We ran PBEsol+D3(BJ) on SbAl2PAs2 (space group Imm2) (remark: doubtful) and found that its density of states within about 0.2 eV of the Fermi level is 0.168 states/eV per atom. When fcc gold (+0.8% biaxial strain in the (001) plane) is calculated with DFT (PBEsol), the density of states within about 0.2 eV of the Fermi level is 0.284 states/eV per atom, the mean Fermi velocity is 13.36 10⁵ m/s, the energy relative to the unstrained cell is -0.001 meV/atom and the mean in-plane stress, positive in tension is 0.218 GPa. We ran DFT (LDA) on ReTe2 (rhenium ditelluride) (space group #160) and found that its density of states within about 0.2 eV of the Fermi level is 0.835 states/eV per atom and its mean Fermi velocity is 2.457 10⁵ m/s. We ran DFT (PBEsol) on CHfN4Zr4 (space group #44) (+0.75% shear strain between [100] and [001]) and found that its density of states within about 0.2 eV of the Fermi level is 0.310 states/eV per atom, its energy relative to the unstrained cell is 0.475 meV/atom and its shear stress is 1.711 GPa. When NiRuSi4 (space group #166) is calculated with vdW-DF-cx, the density of states within about 0.2 eV of the Fermi level is 0.350 states/eV per atom. When C3Ge2Sn2V3 (space group #156) is calculated with DFT (PBE), the density of states within about 0.2 eV of the Fermi level is 0.725 states/eV per atom, the spin polarisation near the Fermi level is 30.78 % and the largest spin moment on one atom is 1.593 μB. When HfN5Ti4 (space group #87) is calculated with DFT (r2SCAN), the density of states within about 0.2 eV of the Fermi level is 0.438 states/eV per atom. When O4TiV (space group #65) is calculated with DFT (PBE), the density of states within about 0.2 eV of the Fermi level is 0.463 states/eV per atom, the spin polarisation near the Fermi level is 99.86 % and the largest spin moment on one atom is 1.086 μB. When ZnSiBi2 (space group I-42d) is calculated with DFT (PBEsol) (remark: doubtful), the density of states within about 0.2 eV of the Fermi level is 0.057 states/eV per atom. We ran DFT (r2SCAN) on TiS (titanium monosulphide) (space group #166) and found that its density of states within about 0.2 eV of the Fermi level is 0.763 states/eV per atom. When AgCaGaSb2 (space group #156) (+1% biaxial strain in the (0001) plane) is calculated with DFT (PBEsol), the density of states within about 0.2 eV of the Fermi level is 0.289 states/eV per atom, the energy relative to the unstrained cell is 1.163 meV/atom and the mean in-plane stress, positive in tension is 0.797 GPa. When SbTaP2I2 (space group P-6m2) (at 1 GPa) is calculated with DFT (LDA), the density of states within about 0.2 eV of the Fermi level is 0.410 states/eV per atom.